Calculated properties

Within r²SCAN+rVV10, P-3m1 HfS2(0001) on Fm-3m Cs2ZrCl6(111) is found to have an ideal work of separation of 0.257 J m⁻², a smallest cross-interface atomic separation of 3.71 Å and an interface dipole Δ of 0.174 eV.
Within r²SCAN+rVV10 with HSE06 band edges, a ZnGa2S4(100)/TaON(100) junction is found to have a VBO (film relative to the substrate) of 0.742 eV and a CBO (film relative to the substrate) of 1.24 eV.
a ZrS2(0001)/BaGeF6(11-20) junction was studied in r²SCAN+rVV10 with HSE06 band edges, where its VBO (film relative to the substrate) equals 3.98 eV and its CBO (film relative to the substrate) equals -2.91 eV.
Within HSE06 with r²SCAN's spin-orbit shift, 1L-AlOCl/1L-GeS is found to have a theoretical E_g(bottom layer) of 2.38 eV and a theoretical E_g(top layer) of 7.51 eV.
a Ta2GaC(0001)/La2Si2O7(011) junction was studied in r²SCAN+rVV10 (remark: this method failed a lab check: work of separation), where its ideal work of separation equals 0.963 J m⁻².
Within r²SCAN+rVV10, a film of TiN(001) on rhombohedral trifluoride-structured AlF3(10−10) (remark: this method failed a lab check: a work of adhesion's change between two substrates) is found to have an ideal work of separation of 0.680 J m⁻², a metal–substrate work of adhesion W_a (not exceeding 2σ_metal) of 0.681 J m⁻² and a Young's contact angle of 128 °.
Within G0W0 with spin-orbit coupling, Ba3Mo2O9 (R-3m) is found to have a theoretical energy gap of 3.62 eV.
a FeB(210)/Sn(110) junction was studied in r²SCAN+rVV10, where its ideal work of separation equals 1.79 J m⁻², its smallest cross-interface atomic separation equals 2.43 Å and its work function of the film minus that of the substrate equals 0.537 eV.
Within r²SCAN, Sc4GaN3 (P63/mmc) is found to have a ΔE_f of -1.78 eV atom⁻¹.
a RbSmO2(0001)/Ag2GeS3(100) junction was studied in r²SCAN+rVV10 with HSE06 band edges (remark: 4f levels left out), where its VBO (film relative to the substrate) equals 1.03 eV and its CBO (film relative to the substrate) equals 4.29 eV.
Within r²SCAN+rVV10, R-3m Bi(0001) on Fm-3m Co2FeAl(110), fit 2 is found to have an ideal work of separation of 1.42 J m⁻², a smallest cross-interface atomic separation of 2.53 Å and a work function of the film minus that of the substrate of -0.728 eV.
Ccce AuSn4(110) on Fm-3m KI(110) was studied in r²SCAN+rVV10, where its smallest cross-interface atomic separation equals 3.29 Å and its interface dipole Δ equals 0.603 eV.